DFT results

Compound  Symmetry  Case  Functional  Result
L21 Co₂ZnGe  -  -  DFT-r2SCAN  formation energy from the elements -0.03 eV atom⁻¹
Rb₂MnCl₆  Fm-3m  -  DFT-r2SCAN  modulus of rigidity 9 GPa; elastic modulus 22 GPa
(102) Hf₃Zr₂Si₄ surface  P4₁2₁2  -  DFT-r2SCAN  surface energy σ 2.17 J m-2
Ba₂ZnSb₂  Ibam  temperature: 300  Boltzmann equation in the hybrid HSE06  average κL at 300 K (HSE06, BTE) 1.34 W m-1 K-1; lattice thermal conductivity along the least conductive direction at 300 K (BTE, HSE06) 1.12 W m-1 K-1; lattice thermal conductivity anisotropy ratio κ_max/κ_min at 300 K (BTE, HSE06) 1.38; mean relative phonon linewidth at 300 K (BTE, HSE06) 1.99 %; proportion of lattice thermal conductivity due to interband phonon tunnelling at 300 K (Boltzmann transport, HSE06) 7.40 %